{"formula": "Cu2O(100) with 5.6×10¹⁴ cm⁻² bridging OH (copper native oxide model)", "case": "reaction C3H9OSi* + H2O → C3H10OSi + OH* at a full inhibitor layer of (dimethylamino)trimethylsilane (bound by SiMe3(NMe2) + H* → SiC3H9* + C2H7N; 2.8 per nm²), A = 1.43 nm² per cell", "xc": "r²SCAN+rVV10", "length of the new O-Cu bond in the product [angstrom]": 1.85}